ωB97X-D3(BJ) gives gaseous SeCl(OtBu)⁺ (doublet, cation of: (tert-butoxo)chloroselenium) (remark: the ion is at best metastable) a Hirshfeld charge on the Se atom of 0.63 e, a Hirshfeld charge on the Cl atom of 0.10 e, a Hirshfeld charge on the tert-butoxo ligand of 0.27 e, a Hirshfeld spin population on the Se atom of 0.64, a Hirshfeld spin population on the Cl atom of 0.13 and a Hirshfeld spin population on the tert-butoxo ligand of 0.23.